Simulation summary

compound & space group & functional & result \\
\hline
TiHg$_2$Se$_2$ & P-3m1 & r2SCAN+rVV10 & D$_{calc}$ 8.34 g/cm^3; energy above the convex hull of competing phases 20 meV atom⁻¹; E$_{coh}$ per atom 3.12 eV atom⁻¹; density of states at the Fermi energy 0.11 per eV per atom \\
RuCrBaH$_6$ & Cc & DFT-r2SCAN & D$_{calc}$ 4.64 g/cm^3; E$_{coh}$ per atom 3.17 eV atom⁻¹ \\